Formula, Case, Functional, Remark, Infrared intensity per cell for polarization perpendicular to the surface [km/mol]
OH-terminated α-cristobalite SiO2(101) with 4.9 single Si-OH groups per nm², "band of the bend of OH bonded to Si (mixed with the Si-O stretch of OH bonded to Si; motion of the slab's own bonds; the 3rd highest in wavenumber of 3 such; one mode per cell) at the reacting site after the step O-Ru(C5H5)(CO)2* + H2O → O-Ru(OH)(CO)2* + CpH (earlier: RuCpEt(CO)2 binds at O-H and loses Et as C2H6), 1.6 nm² surface cell", PBEsol, not checked against measurements; the product may have lower forms, 35